Computed values

Q: What does r²SCAN+rVV10 give for the reaction P-O + HCl → P-Cl + H-O of one molecule with one P-O bond in BPSG with an atomic ratio B:P:Si = 3:2:14 (modeled as Si₂₈B₆P₄O₇₅) (at one 1.56 Å bond picked as typical, with the attacked P bonded to 4 O, and the leaving O to 1 P and 1 Si at an angle of 138° to the bond, before the molecule comes) (remark: the glass is a bond-switching model)?
A: The atoms-in-molecules (AIM) charge on the P undergoing attack is 3.77 e and the atoms-in-molecules (AIM) net charge of the leaving oxygen is -1.59 e.